the reactant complex of the gas-phase insertion SiH3N(CH3)2 + SiH2 → CH3N(CH3)SiH2SiH3, singlet by r2SCAN-D4//ωB97X-D3(BJ) (remark: not checked against measurements) → enthalpy at 298 K relative to the separated reactants -136.0 kJ/mol
pre-reaction complex of the gas-phase protolysis AlF3 + (CH3)2NNH2 → Al(CH3N(CH3)NH)F2 + HF, spin singlet by PBE0-D3(BJ)//ωB97X-D3(BJ) (remark: not checked against measurements) → enthalpy at 298 K relative to the separated reactants -182.9 kJ/mol